When ZrGeTe4 (Cmc21) (elements: Ge and Te) is calculated with r2SCAN+rVV10, the formation energy E_f of the most favorable Ge–Te swap defect is 2.06 eV.